p(2×2)-reconstructed Si(100) (initially bare, buckled dimers) after an uptake of 13.5 F atoms nm⁻², one impact of a neutral 50 eV Ar atom, incident at 75° from the normal, on a line that passes 1.42 Å from F 0.9 Å above the top and 1.69 Å from F 0.3 Å above the top, slab at 0 K, depths below the host's highest atom, negative above it
functional: r2SCAN molecular dynamics
remark: one trajectory, not a mean
PE gain (t = 0.8 fs): -0.02 eV
PE gain (t = 5 fs): -0.03 eV
PE gain (t = 9.2 fs): 0.00 eV
PE gain (t = 13.4 fs): 0.21 eV
PE gain (t = 17.6 fs): 0.67 eV
PE gain (t = 21.8 fs): 0.91 eV